crystal  system  functional  ion-clamped dielectric constant (Eg increased to the HSE06 value)  static dielectric constant ε0 with a scissor correction to the HSE06 gap
cubic perovskite barium lithium hydride  carriers: holes  PBEsol, with the gap widened to HSE06's  4.5  14.0